Computed values

When the reaction Ti(C6H6)2(g) + 14 H2(g) + 2 SiH4(g) → TiSi2(s) + 12 CH4(g) is calculated with ωB97M-V with measured sublimation enthalpies and rev-vdW-DF2's formation energy of the solid (remark: this method missed its lab check), the reaction enthalpy at 298 K is -14.40 eV.